formula  space group  case  functional  remark  result
indium gallium oxide (amorphous, 3 In per 1 Ga)  -  O atom (bonded to 2 In and 1 Ga; 2.93 Å from the defect) at an O vacancy holding one H (charge -1; as H on metal; the missing O was bonded to 2 In and 2 Ga; nearest metals Ga at 2.0 Å, In at 2.2 Å, In at 2.4 Å, Ga at 2.5 Å and Ga at 3.3 Å)  HSE06 on r²SCAN geometries  such values missed their lab check; a learned potential made the glass; it may ionize in a larger cell; metals trap two of the electrons, and in HSE06 such forms are almost never as stable as charge +1; includes a lasting rearrangement of the glass  ¹⁷O quadrupolar coupling constant C_Q 6.19 MHz
dissociative electron capture by gaseous RuH2Cl to give RuH2⁻ and atomic chlorine  -  -  ωB97M-V//ωB97X-D3(BJ)  not checked against measurements; a species has a lower, rearranged form  thermochemical threshold Eth(0 K) 2.34 eV
otherwise H-covered Si(001)-2×1  -  band of the antisymmetric Si-H stretch of SiH2 bonded to Ge and Si (one mode per cell) at the reacting site after the step Si2H6(g) → Si2H5* + H* (at the two atoms of one dimer (bare Si and bare Ge)), 2.4 nm² cell  r²SCAN+rVV10  not checked against measurements; this method's intensities are noisy on Si and Ge, and weak ones by twofold or more; the product may have lower forms  infrared intensity per cell for polarization perpendicular to the surface 11 km/mol
InGaZnO4  P2/m  Se substituting for O, Ga and Zn ordered in rows, charge +3, spin 1/2, on the O site with 1 Ga and 3 In at a mean 2.15 Å, about C1 symmetry, nucleus: In with 5 O at 2.08 to 2.25 Å and 1 Se at 2.89 Å, 2.89 Å from the atom with the most spin  DD-PBE0 on HSE06 geometries  this charge is never the stable one; the isotropic part lacks core polarization  isotropic hyperfine coupling constant a_iso for ¹¹⁵In 24.4 MHz; axial component of the ¹¹⁵In hyperfine tensor, (A∥ − a_iso)/2 2.79 MHz
amorphous InGaZnO_x (In/Ga/Zn molar ratio 1/3/2)  -  Zn atom (bonded to 5 O at 1.94 to 2.41 Å), defect-free, quenched sample 5  r²SCAN with semicore states  such values missed their lab check; a learned potential made the glass  ⁶⁷Zn quadrupole coupling C_Q (eQV_zz/h) 19.8 MHz
clean Mo(110)  -  C atom (in C2H6N; bonded to 3 H and N; one of 2 alike) of the adsorbed product of the step Ta(NMe2)5 → Ta(NMe2)4* + NMe2*, coverage 0.89 per nm²  PBEsol ΔSCF on r²SCAN+rVV10 geometries  not checked against measurements; the product may have lower forms  C 1s BE shift (adsorbate-free surface WF added, ref. C bonded to 3 H and N in PDMAT gas) -0.33 eV
isolated neutral N–Cd diatomic system  -  lowest electronic state found, relative to the separate atoms  scalar-relativistic MP2  not checked against measurements  interatomic potential energy U(r) at r = 0.15 Å 11003.2 eV; interatomic potential energy U(r) at r = 0.2 Å 6433.7 eV; interatomic potential energy U(r) at r = 0.25 Å 4009.4 eV; interatomic potential energy U(r) at r = 0.3 Å 2620.2 eV; interatomic potential energy U(r) at r = 0.35 Å 1795.7 eV; interatomic potential energy U(r) at r = 0.4 Å 1284.2 eV
amorphous InGaZnO_x (In/Ga/Zn molar ratio 2/2/1)  -  interstitial H (charge 0; as H on metal; nearest metals Zn at 2.0 Å, Zn at 2.1 Å, Ga at 2.8 Å, Zn at 2.9 Å and Ga at 3.0 Å)  LAK on r²SCAN geometries  not checked against measurements; a learned potential made the glass; this form is never the stable one in HSE06  standard deviation of the full EPR spectrum due to In, Ga and H hyperfine splittings 21.1 mT; square root of the second central moment of the full EPR spectrum due to In, Ga and H hyperfine interactions without the nucleus contributing most 1.8 mT; unpaired-spin participation ratio relative to the cell size (about 170 atoms) 0.024